Simulation summary

phonons alone in PBEsol, at 300 K gives LaRhH₃ (Pm3̄m, no. 221) a mean free path of electrons at 300 K of 6.7 nm.
phonons alone in r²SCAN, at 300 K predicts that BaPd2P2 (P4/mmm) has a mean free path of electrons at 300 K of 13.1 nm.
phonons alone in PBEsol, at 300 K gives SrAg₂Ge₂ (I4/mmm, no. 139) a mean free path of electrons at 300 K of 12.7 nm.
phonons alone in PBEsol, at 300 K gives MgTi₃N₄ (R3̄m, no. 166) a mean free path of electrons at 300 K of 3.8 nm.
phonons alone in PBEsol, at 300 K gives LiPt (P63/mmc) a mean free path of electrons at 300 K of 24.6 nm.
phonons alone in PBEsol, at 300 K predicts that ZrNiSiH (P3m1, no. 156) has a mean free path of electrons at 300 K of 4.2 nm.
phonons alone in PBEsol, at 300 K gives LaCoC₂ (Amm2, no. 38) a mean free path of electrons at 300 K of 4.7 nm.
phonons alone in PBEsol, at 300 K gives BaPdBi (P6̄m2, no. 187) a mean free path of electrons at 300 K of 3.3 nm.